DFT results

| formula | space group | case | theory | result |
|---|---|---|---|---|
| hexagonal WO2 | #194 | - | HSE06 | calculated band gap 1.50 eV |
| trigonal YMgKH6 | #156 | - | PBEsol | hole mass (harmonic mean over directions) 0.357 m_e |
| ScTeCl | - | isolated sheet, +3.6% in-plane uniaxial strain perpendicular to the shortest lattice vector | PBEsol | electron affinity 4.86 eV |
| Ga2PBr | R3m | - | PBE+D3(BJ) | lattice constant a 3.889 Å; lattice constant c 23.83 Å; density 3.995 g/cm³; mean distance to the nearest neighbour 2.501 Å |
| monoclinic NbScY2O7 | #8 | (010) plane strained biaxially by +2.4%, remaining dimensions unchanged | r2SCAN | calculated band gap 4.57 eV |
| tetragonal Al6AuMnLa2 | #99 | - | PBE | lattice constant a 4.335 Å; lattice constant c 11.14 Å |
| hexagonal Nb5C6 | #193 | - | PBE | volume 12.0 Å³ per atom |
| rhombohedral Bi2Ni2TiMg | #160 | -1% isotropic strain within the (0001) plane | PBEsol | volume 18.5 Å³ per atom |
| hexagonal WSeTe | #187 | - | GLLB-SC | calculated smallest direct gap 0.957 eV |
| rhombohedral CdMgS2 | #160 | +2% isotropic strain within the (0001) plane | PBEsol | lattice constant a 4.146 Å; lattice constant c 19.48 Å; density 3.451 g/cm³; mean distance to the nearest neighbour 2.479 Å; shortest distance from Mg to its first shell of neighbours 2.447 Å; longest distance from Mg to its first shell of neighbours 2.488 Å |
| orthorhombic NbTaLi2O6 | #38 | - | PBEsol | volume 13.8 Å³ per atom |
| trigonal Ga3NP2 | #156 | - | PET-OMat-S (machine-learned potential) | formation energy -0.24 eV per atom |
| tetragonal Ga6Na3K | #107 | under 1.5 GPa | LDA | density of states within about 0.2 eV of the Fermi level 0.071 states/eV per atom |
| trigonal HgCdS2 | #156 | - | SevenNet-l3i5 (machine-learned potential) | volume 26.7 Å³ per atom |
| rhombohedral TaHf4C5 | #166 | - | PET-OMAD-S (machine-learned potential) | lowest optical phonon at the zone centre (negative if imaginary) 82.95 cm⁻¹ |
| rhombohedral In4S3Te3 | #160 | - | PBE+D3(BJ) | calculated band gap 0.00 eV |